Simulation summary

With r²SCAN, we obtain for an O atom (bonded to 1 In, 2 Ga and 1 Zn; 2.36 Å from the defect) at interstitial H (charge +1; as a hydroxyl; nearest metals In at 2.3 Å, Ga at 2.4 Å, In at 2.5 Å, Ga at 2.6 Å and Ga at 2.9 Å) in non-crystalline InGaZnO4 (remark: not checked against measurements; a learned potential made the glass; without the cell's charged background, about 0.2 eV higher per unit of positive charge; with the core hole its sign may differ) a ΔE_B(O 1s, initial state) with respect to the pristine-film O average of 0.08 eV and an initial-state contribution to the O 1s binding energy shift, referenced to the same atom with no defect present of 0.12 eV.
Calculations on an O atom (bonded to 2 Ga and 1 Zn; 3.75 Å from the defect) at interstitial H (charge +1; as a hydroxyl; nearest metals Ga at 2.4 Å, Ga at 2.4 Å, Ga at 2.7 Å, Ga at 2.8 Å and Ga at 3.2 Å) in amorphous 1:2:1 indium-gallium-zinc oxide with r²SCAN (remark: not checked against measurements; a learned potential made the glass; includes a lasting rearrangement of the glass; without the cell's charged background, about 0.2 eV higher per unit of positive charge; with the core hole its sign may differ) yield a ΔE_B(O 1s, initial state) with respect to the pristine-film O average of 0.28 eV and an initial-state contribution to the O 1s binding energy shift, referenced to the same atom with no defect present of 0.06 eV.
With r²SCAN, we obtain for an O atom (bonded to 3 In; 3.19 Å from the defect) at interstitial H (charge -1; as a hydroxyl; nearest metals In at 2.6 Å, In at 2.7 Å, In at 3.0 Å, In at 3.2 Å and In at 3.2 Å) in non-crystalline In2O3 (remark: not checked against measurements; a learned potential made the glass; it may ionize in a larger cell; metals trap two of the electrons, and in HSE06 such forms are almost never as stable as charge +1; includes a lasting rearrangement of the glass; without the cell's charged background, about 0.2 eV higher per unit of positive charge; with the core hole its sign may differ) a ΔE_B(O 1s, initial state) with respect to the pristine-film O average of -0.68 eV and an initial-state contribution to the O 1s binding energy shift, referenced to the same atom with no defect present of -0.63 eV.
Calculations on an O atom (of a hydroxyl; neighbours In at 2.15 Å (which has 5 O), In at 2.22 Å (7 O); H at 0.980 Å; 0.98 Å from the defect) at interstitial H (charge -1; as a hydroxyl; nearest metals Zn at 2.4 Å, In at 2.7 Å, In at 2.8 Å, Ga at 2.9 Å and In at 3.1 Å) in amorphous 2:2:1 indium-gallium-zinc oxide with r²SCAN (remark: not checked against measurements; a learned potential made the glass; metals trap two of the electrons, and in HSE06 such forms are almost never as stable as charge +1; without the cell's charged background, about 0.2 eV higher per unit of positive charge; with the core hole its sign may differ) yield a ΔE_B(O 1s, initial state) with respect to the pristine-film O average of 0.06 eV and an initial-state contribution to the O 1s binding energy shift, referenced to the same atom with no defect present of 0.13 eV.
With r²SCAN, we obtain for an O atom (neighbours Ga at 1.83 Å (which has 4 O), In at 2.19 Å (6 O), In at 2.24 Å (6 O), Zn at 2.33 Å (5 O)) in amorphous 4:2:3 indium-gallium-zinc oxide (pristine, quenched model 3) (remark: not checked against measurements; a learned potential made the glass) a ΔE_B(O 1s, initial state) with respect to the pristine-film O average of 0.19 eV.
With r²SCAN, we obtain for an O atom (bonded to 1 In, 1 Ga and 2 Zn; 2.94 Å from the defect) at an O vacancy holding one H (charge -1; as H on metal; the missing O was bonded to 1 In, 2 Ga and 1 Zn; nearest metals Ga at 1.7 Å, Ga at 1.7 Å, Zn at 1.9 Å, In at 2.6 Å and Ga at 3.2 Å) in amorphous 1:3:6 indium-gallium-zinc oxide (remark: not checked against measurements; a learned potential made the glass; metals trap two of the electrons, and in HSE06 such forms are almost never as stable as charge +1; without the cell's charged background, about 0.2 eV higher per unit of positive charge; with the core hole its sign may differ) a ΔE_B(O 1s, initial state) with respect to the pristine-film O average of 0.66 eV and an initial-state contribution to the O 1s binding energy shift, referenced to the same atom with no defect present of -0.10 eV.
Calculations on an O atom (bonded to 4 In; 2.96 Å from the defect) at an O vacancy (charge 0; the missing O was bonded to 3 In; nearest metals In at 1.7 Å, In at 2.0 Å, In at 2.1 Å, In at 3.7 Å and In at 3.7 Å) in amorphous indium-gallium oxide (3:1 In:Ga) with r²SCAN (remark: not checked against measurements; a learned potential made the glass; the structure isn't a minimum in HSE06; it may ionize in a larger cell; with the core hole its sign may differ) yield a ΔE_B(O 1s, initial state) with respect to the pristine-film O average of 0.02 eV and an initial-state contribution to the O 1s binding energy shift, referenced to the same atom with no defect present of 0.15 eV.
Calculations on an O atom (bonded to 1 In and 2 Zn; 1.61 Å from the defect) at an O vacancy holding two H (charge +2; as one H on metal and a hydroxyl; the missing O was bonded to 2 In and 1 Ga; nearest metals Ga at 1.7 Å, In at 2.1 Å, Zn at 3.2 Å, In at 3.3 Å and Zn at 3.4 Å) in amorphous 5:1:6 indium-gallium-zinc oxide with r²SCAN (remark: not checked against measurements; a learned potential made the glass; without the cell's charged background, about 0.2 eV higher per unit of positive charge; with the core hole its sign may differ) yield a ΔE_B(O 1s, initial state) with respect to the pristine-film O average of 0.19 eV and an initial-state contribution to the O 1s binding energy shift, referenced to the same atom with no defect present of 0.33 eV.
Calculations on an O atom (bonded to 4 In; 3.76 Å from the defect) at interstitial H (charge -1; as a hydroxyl; nearest metals In at 2.6 Å, Zn at 2.6 Å, In at 2.7 Å, In at 2.8 Å and Zn at 2.9 Å) in amorphous In-Ga-Zn oxide (In:Ga:Zn = 10:1:1) with r²SCAN (remark: not checked against measurements; a learned potential made the glass; it may ionize in a larger cell; metals trap two of the electrons, and in HSE06 such forms are almost never as stable as charge +1; without the cell's charged background, about 0.2 eV higher per unit of positive charge; with the core hole its sign may differ) yield a ΔE_B(O 1s, initial state) with respect to the pristine-film O average of -0.04 eV and an initial-state contribution to the O 1s binding energy shift, referenced to the same atom with no defect present of -0.07 eV.
Calculations on an O atom (bonded to 1 In, 1 Ga and 1 Zn; 3.79 Å from the defect) at an O vacancy (charge 0; the missing O was bonded to 1 In and 3 Zn; nearest metals In at 1.7 Å, Zn at 2.0 Å, Zn at 2.3 Å, Zn at 2.5 Å and Zn at 3.4 Å) in amorphous 3:1:2 indium-gallium-zinc oxide with r²SCAN (remark: not checked against measurements; a learned potential made the glass; it may ionize in a larger cell; with the core hole its sign may differ) yield a ΔE_B(O 1s, initial state) with respect to the pristine-film O average of -0.46 eV and an initial-state contribution to the O 1s binding energy shift, referenced to the same atom with no defect present of 0.02 eV.
With r²SCAN, we obtain for an O atom (bonded to 2 In and 2 Zn; to 2 In and 3 Zn without the defect; 2.72 Å from the defect) at an O vacancy holding one H (charge -1; as H on metal; the missing O was bonded to 3 In and 1 Zn; nearest metals In at 1.9 Å, Zn at 2.3 Å, In at 2.3 Å, In at 2.5 Å and In at 3.7 Å) in amorphous 5:1:3 indium-gallium-zinc oxide (remark: not checked against measurements; a learned potential made the glass; it may ionize in a larger cell; metals trap two of the electrons, and in HSE06 such forms are almost never as stable as charge +1; without the cell's charged background, about 0.2 eV higher per unit of positive charge; with the core hole its sign may differ) a ΔE_B(O 1s, initial state) with respect to the pristine-film O average of -0.55 eV and an initial-state contribution to the O 1s binding energy shift, referenced to the same atom with no defect present of -0.32 eV.
Calculations on an O atom (bonded to 2 In and 1 Ga; 3.91 Å from the defect) at interstitial H (charge +1; as a hydroxyl; nearest metals Ga at 2.4 Å, In at 2.7 Å, In at 2.8 Å, Ga at 3.1 Å and Ga at 3.3 Å) in amorphous indium-gallium oxide (1:1 In:Ga) with r²SCAN (remark: not checked against measurements; a learned potential made the glass; without the cell's charged background, about 0.2 eV higher per unit of positive charge; with the core hole its sign may differ) yield a ΔE_B(O 1s, initial state) with respect to the pristine-film O average of 0.07 eV and an initial-state contribution to the O 1s binding energy shift, referenced to the same atom with no defect present of 0.22 eV.
Calculations on an O atom (neighbours Zn at 1.98 Å (which has 4 O), Zn at 2.07 Å (4 O), In at 2.16 Å (6 O), In at 2.18 Å (6 O); 2.74 Å from the defect) at an O vacancy holding one H (charge +1; as H on metal; the missing O was bonded to 2 Ga and 1 Zn; nearest metals Ga at 1.8 Å, Zn at 2.1 Å, Ga at 2.3 Å, Zn at 2.9 Å and In at 3.2 Å) in amorphous 2:1:2 indium-gallium-zinc oxide with r²SCAN (remark: not checked against measurements; a learned potential made the glass; without the cell's charged background, about 0.2 eV higher per unit of positive charge; with the core hole its sign may differ) yield a ΔE_B(O 1s, initial state) with respect to the pristine-film O average of -0.17 eV and an initial-state contribution to the O 1s binding energy shift, referenced to the same atom with no defect present of -0.25 eV.
Calculations on an O atom (bonded to 3 Ga; 2.63 Å from the defect) at interstitial H (charge -1; as H on metal; nearest metals Ga at 1.5 Å, Ga at 1.8 Å, Ga at 3.0 Å, Ga at 3.1 Å and Ga at 3.2 Å) in amorphous gallium-zinc oxide (5:1 Ga:Zn) with r²SCAN (remark: not checked against measurements; a learned potential made the glass; usually not the lowest form at this charge; without the cell's charged background, about 0.2 eV higher per unit of positive charge; with the core hole its sign may differ) yield a ΔE_B(O 1s, initial state) with respect to the pristine-film O average of -0.14 eV and an initial-state contribution to the O 1s binding energy shift, referenced to the same atom with no defect present of -0.02 eV.
Calculations on an O atom (bonded to 2 Ga and 1 Zn; 3.06 Å from the defect) at an O vacancy holding one H (charge +1; as H on metal; the missing O was bonded to 2 Ga and 1 Zn; nearest metals Ga at 1.7 Å, Zn at 1.9 Å, Ga at 2.1 Å, Ga at 2.9 Å and In at 3.5 Å) in amorphous 1:3:2 indium-gallium-zinc oxide with r²SCAN (remark: not checked against measurements; a learned potential made the glass; without the cell's charged background, about 0.2 eV higher per unit of positive charge; with the core hole its sign may differ) yield a ΔE_B(O 1s, initial state) with respect to the pristine-film O average of 0.31 eV and an initial-state contribution to the O 1s binding energy shift, referenced to the same atom with no defect present of -0.10 eV.